Compound  Symmetry  Case  experiment  Functional  Remark  Ionization potential (IP) [eV]
lead tin selenide (PbSnSe₂)  R-3m  (11-20) facet, d_slab = 8.5 Å  -  DFT-PBEsol  -  4.57
stishovite (SiO₂)  -  (110) facet, d_slab = 11.9 Å  SiO2 (amorphous): ionisation energy 9.4 eV  DFT-PBE  -  7.95
Ti₂N₂O(010) surface  Cmc2₁  d_slab = 9.1 Å  -  PBEsol+U  -  4.35
matlockite-type SrFBr(100) surface  -  d_slab = 8.3 Å  -  PBE0@PBE  -  7.24
SnSSe  C2/m  sheet, 1 layer  -  hybrid DFT (HSE06)  -  6.67
indium gallium phosphide (In₄GaP₅)  Imm2  (100) facet, d_slab = 8.2 Å  -  DFT (r2SCAN)  -  5.49
rucklidgeite (PbBi₂Te₄)  R-3m  two-dimensional (2D) nanosheet, 2-layer  -  rev-vdW-DF2  -  5.20
BiSb₃TeSe₅  -  two-dimensional (2D) nanosheet  -  hybrid DFT (HSE06)  -  5.73
In₃PAs₂(100) surface  Imm2  d_slab = 8.5 Å  -  DFT-PBE  -  4.99
fergusonite LaNbO₄(010) surface  C2/c  d_slab = 17.1 Å  -  DFT-PBE  -  6.66
Sn₂SiGe₃(11-20) surface  P3m1  4.2-Å-thick slab passivated with hydrogen  -  DFT-PBEsol  -  4.93
MgZnSSe(11-20) surface  P3m1  d_slab = 12.1 Å  -  DFT-PBE  -  6.04
Bi2InSbS2Te4  Pm  sheet, 1 layer  -  vdW-DF-cx  doubtful  5.27
Al₄GeO₈(001) surface  C2/m  d_slab = 7.6 Å  -  vdW-DF-cx  -  6.72
Al2PAs  P3m1  (11-20) surface, 4.0 Å film  -  DFT-PBEsol  -  5.85
CdMgO2  R-3m  (10-10) surface, 4.5 Å film  -  DFT (r2SCAN)  -  4.52